DFT results

Cs2HfCl4Br2 (#12) by optB88-vdW -> K0 18 GPa
Zr3InN (#47) by PBEsol -> K0 127 GPa
NbReSSe3 (#156) by rVV10 -> K0 50 GPa
AlInSSe2 (#9) by PBEsol -> K0 25 GPa
MgHg3Se4 (#215) by LDA -> K0 56 GPa
TaNi2In (#225) by MACE-MPA-0 (machine-learned potential) -> K0 174 GPa
SrAuAs (P63/mmc) by r2SCAN -> K0 64 GPa
SnSi4C5 (#82) by PET-OMAD-S (machine-learned potential) -> K0 196 GPa